{"compound": "solid phase of Lu(C5H5)3", "system": "molecular crystal, space group P212121, 4 formula units per primitive cell, hypothetical packing copied from the Yb analogue", "method": "r²SCAN+rVV10//rev-vdW-DF2", "remark": "the same calculation in rev-vdW-DF2 missed its lab check on differences between like compounds", "static sublimation energy (no vibrations) [kJ/mol]": 126.7, "sublimation enthalpy at 298 K [kJ/mol]": 121.2}
{"compound": "solid Ga(PMe3)ClH2", "system": "crystallizing as discrete molecules in P21, with Z = 2 for the primitive cell", "method": "PBE0-D4//rev-vdW-DF2", "remark": "the same calculation in rev-vdW-DF2 missed its lab check on differences between like compounds", "static sublimation energy (no vibrations) [kJ/mol]": 98.2, "sublimation enthalpy at 298 K [kJ/mol]": 93.2, "D4 dispersion part of the static sublimation energy [kJ/mol]": 69.3}
{"compound": "sublimation Rh2(C3H3N2)2(CO)4(s) → Rh2(C3H3N2)2(CO)4(g) (C3H3N2 has SMILES c1cn[n-]c1)", "system": "molecular crystal, orthorhombic, sp. gr. Pnma, 4 f.u. per unit cell", "method": "r²SCAN-D4//rev-vdW-DF2", "remark": "the same calculation in rev-vdW-DF2 missed its lab check on differences between like compounds", "static sublimation energy (no vibrations) [kJ/mol]": 109.4, "sublimation enthalpy at 298 K (estimated as the static energy minus 2RT) [kJ/mol]": 104.4, "D4 dispersion part of the static sublimation energy [kJ/mol]": 71.7}
{"compound": "solid Pd(C8H11O2)2 (C8H11O2 has SMILES CC(=O)C1=C([O-])CCCC1)", "system": "crystal type: molecular, space group: Pbca, formula units per cell: 4", "method": "rev-vdW-DF2", "remark": "this method missed its lab check on differences between like compounds; this functional's sublimation energies depend on the pseudopotentials", "static sublimation energy (no vibrations) [kJ/mol]": 166.8, "sublimation enthalpy at 298 K (estimated as the static energy minus 2RT) [kJ/mol]": 161.8, "energy to separate the crystal into unrelaxed molecules [kJ/mol]": 169.3, "energy change of a free molecule on relaxing from its shape in the crystal [kJ/mol]": -2.5}
{"compound": "sublimation Al2(C7H10NO)2(Me)4(s) → Al2(C7H10NO)2(Me)4(g) (C7H10NO has SMILES [O-]N=C1CC2CCC1C2)", "system": "molecular solid, space group: C2/c, formula units per primitive cell: 2", "method": "rev-vdW-DF2", "remark": "this method missed its lab check on differences between like compounds; this functional's sublimation energies depend on the pseudopotentials", "static sublimation energy (no vibrations) [kJ/mol]": 153.7, "sublimation enthalpy at 298 K (estimated as the static energy minus 2RT) [kJ/mol]": 148.8, "energy to separate the crystal into unrelaxed molecules [kJ/mol]": 160.8, "energy change of a free molecule on relaxing from its shape in the crystal [kJ/mol]": -7.1}
{"compound": "the sublimation 1/2 In2(C5H9O2)2(Et)4(s) → InC9H19O2(g) (C5H9O2 has SMILES [O-]CC1CCCO1)", "system": "molecular crystal, space group P21/c, 4 formula units per primitive cell, hypothetical packing copied from the Al analogue", "method": "r²SCAN-D4//rev-vdW-DF2", "remark": "the same calculation in rev-vdW-DF2 missed its lab check on differences between like compounds", "static sublimation energy (no vibrations) [kJ/mol]": 143.2, "sublimation enthalpy at 298 K (estimated as the static energy minus 2RT) [kJ/mol]": 138.3}
{"compound": "solid Ru(C5F5)(C5H5) (C5F5 has SMILES Fc1c(F)c(F)[c-](F)c1F)", "system": "molecular crystal, space group P21/m, 2 formula units per primitive cell, hypothetical packing copied from the Fe analogue", "method": "r²SCAN-D4//rev-vdW-DF2", "remark": "the same calculation in rev-vdW-DF2 missed its lab check on differences between like compounds", "static sublimation energy (no vibrations) [kJ/mol]": 78.7, "sublimation enthalpy at 298 K [kJ/mol]": 73.1, "D4 dispersion part of the static sublimation energy [kJ/mol]": 45.2}
{"compound": "solid Ti(C15H28N3)(NMe2)3 (C15H28N3 has SMILES CN(C)C(=NC1CCCCC1)[N-]C1CCCCC1)", "system": "molecular solid, space group: P21/c, formula units per primitive cell: 4", "method": "rev-vdW-DF2", "remark": "this method missed its lab check on differences between like compounds; this functional's sublimation energies depend on the pseudopotentials", "static sublimation energy (no vibrations) [kJ/mol]": 143.7, "sublimation enthalpy at 298 K [kJ/mol]": 140.1, "energy to separate the crystal into unrelaxed molecules [kJ/mol]": 150.9, "energy change of a free molecule on relaxing from its shape in the crystal [kJ/mol]": -7.2}